Computed values

crystal; case; theory; remark; solution energy (taking up monoclinic ZrO2 and giving off monoclinic HfO2) [eV per Zr]; doping-induced shift of the dopant-side vacuum level relative to the far-side vacuum level [eV]
a free-standing (100) film of 6 cation layers cut from polar orthorhombic (Pca21) HfO2; polar axis c, 1×2 cell, bare, doped with 1 Zr for Hf per 51 Å² cell, dopants in the outermost cation layer; r2SCAN on r2SCAN+rVV10 geometries; not checked against measurements; -0.160; -0.06